Computed values

Compound & Symmetry & Functional & Remark & Result \\
\hline
FeMnNi2 & I-4m2, no. 119 & MEAM (force field) & not the ground state & elastic stiffness coefficient c44 79.01 GPa; Hill-averaged Poisson ratio 0.338; longitudinal wave speed cL in a polycrystal 5.516 km/s; isotropic aggregate VS 2.731 km/s; Debye temperature ΘD from the average sound velocity 403.3 K \\
GaIn2Sb3 & P3m1, no. 156 & PET-OMat-S (machine-learned potential) & - & elastic stiffness coefficient c44 16.51 GPa; Hill-averaged Poisson ratio 0.285; HV (empirical estimate) 2.841 GPa; longitudinal wave speed cL in a polycrystal 3.423 km/s; isotropic aggregate VS 1.876 km/s; Debye temperature ΘD from the average sound velocity 191.5 K \\
Bi2GeS2Te2 & R3m, no. 160 & DFT (LDA) & - & elastic stiffness coefficient c44 37.70 GPa; Hill-averaged Poisson ratio 0.238 \\
Mo3N4W & P-6m2, no. 187 & PET-MAD-S 1.6 (machine-learned potential) & - & elastic stiffness coefficient c44 174.7 GPa \\